First-principles data

When interstitial H in amorphous In2O3 (in cells of 150 atoms) (charge -1, as a hydroxyl whose O is bonded to In at 2.18 Å, In at 2.20 Å, with the next O 1.68 Å from H) is calculated with r2SCAN meta-GGA (remark: a learned potential made the glass; this method's wavenumbers just missed their lab check), the ν_O-H (harmonic) is 3196 cm⁻¹, the bond length d(O-H) is 0.989 Å and the QTAIM charge of H is 0.60 e.
When hydrogen interstitial (H_i) in amorphous In-Si oxide with In:Si = 14:1 (charge -1, as a hydroxyl whose O is bonded to In at 2.26 Å, In at 2.28 Å, In at 2.44 Å, with the next O 1.7 Å from H) is calculated with r2SCAN meta-GGA (remark: a learned potential made the glass; this method's wavenumbers just missed their lab check), the ν_O-H (harmonic) is 3030 cm⁻¹, the bond length d(O-H) is 0.998 Å and the QTAIM charge of H is 0.60 e.
When hydrogen interstitial (H_i) in amorphous In-Sb oxide with In:Sb = 5:1 (charge +1, as a hydroxyl whose O is bonded to In at 2.13 Å, In at 2.21 Å, In at 2.29 Å, with the next O 1.88 Å from H) is calculated with r2SCAN meta-GGA (remark: a learned potential made the glass; this method's wavenumbers just missed their lab check), the ν_O-H (harmonic) is 3502 cm⁻¹, the bond length d(O-H) is 0.978 Å and the QTAIM charge of H is 0.61 e.
We ran r2SCAN meta-GGA on interstitial H in amorphous In-Sn oxide (In:Sn = 5:1) (charge +1, as a hydroxyl whose O is bonded to In at 2.12 Å, Sn at 2.26 Å, with the next O 1.63 Å from H) (remark: a learned potential made the glass; this method's wavenumbers just missed their lab check) and found that its ν_O-H (harmonic) is 3005 cm⁻¹, its bond length d(O-H) is 1.000 Å and its QTAIM charge of H is 0.61 e.
When amorphous indium tin zinc oxide (In:Sn:Zn = 4:1:1 in atomic ratio) with interstitial hydrogen (charge -1, as a hydroxyl whose O is bonded to In at 2.25 Å, In at 2.32 Å, In at 2.34 Å, with the next O 2.7 Å from H) is calculated with r2SCAN meta-GGA (remark: a learned potential made the glass; this method's wavenumbers just missed their lab check), the ν_O-H (harmonic) is 3754 cm⁻¹, the bond length d(O-H) is 0.965 Å and the QTAIM charge of H is 0.56 e.
When interstitial H in amorphous In-Si-Zn oxide (In:Si:Zn = 3:1:2) (charge -1, as a hydroxyl whose O is bonded to Zn at 2.06 Å, Zn at 2.15 Å, In at 2.30 Å, with the next O 1.83 Å from H) is calculated with r2SCAN meta-GGA (remark: a learned potential made the glass; this method's wavenumbers just missed their lab check), the ν_O-H (harmonic) is 3290 cm⁻¹, the bond length d(O-H) is 0.988 Å and the QTAIM charge of H is 0.61 e.
We ran r2SCAN meta-GGA on amorphous indium gallium magnesium oxide (In:Ga:Mg = 1:1:1 in atomic ratio) with interstitial hydrogen (charge -1, as a hydroxyl whose O is bonded to Mg at 1.99 Å, In at 2.23 Å, In at 2.26 Å, with the next O 1.7 Å from H) (remark: a learned potential made the glass; this method's wavenumbers just missed their lab check) and found that its ν_O-H (harmonic) is 3068 cm⁻¹, its bond length d(O-H) is 0.996 Å and its QTAIM charge of H is 0.63 e.
We ran r2SCAN meta-GGA on hydrogen interstitial in a-SnO2 (charge -1, as a hydroxyl whose O is bonded to Sn at 2.01 Å, with the next O 2.57 Å from H) (remark: a learned potential made the glass; this method's wavenumbers just missed their lab check) and found that its ν_O-H (harmonic) is 3365 cm⁻¹, its bond length d(O-H) is 0.982 Å and its QTAIM charge of H is 0.54 e.
We ran r2SCAN meta-GGA on interstitial H in amorphous In-Hf-Zn oxide (In:Hf:Zn = 3:1:2) (charge +1, as a hydroxyl whose O is bonded to In at 2.13 Å, Hf at 2.32 Å, In at 2.54 Å, with the next O 1.71 Å from H) (remark: a learned potential made the glass; this method's wavenumbers just missed their lab check) and found that its ν_O-H (harmonic) is 3373 cm⁻¹, its bond length d(O-H) is 0.983 Å and its QTAIM charge of H is 0.61 e.
When hydrogen interstitial (H_i) in amorphous Sn-Zn oxide with Sn:Zn = 1:2 (charge +1, as a hydroxyl whose O is bonded to Zn at 1.97 Å, Zn at 2.00 Å, Zn at 2.06 Å, with the next O 1.59 Å from H) is calculated with r2SCAN meta-GGA (remark: a learned potential made the glass; this method's wavenumbers just missed their lab check), the ν_O-H (harmonic) is 3059 cm⁻¹, the bond length d(O-H) is 0.997 Å and the QTAIM charge of H is 0.62 e.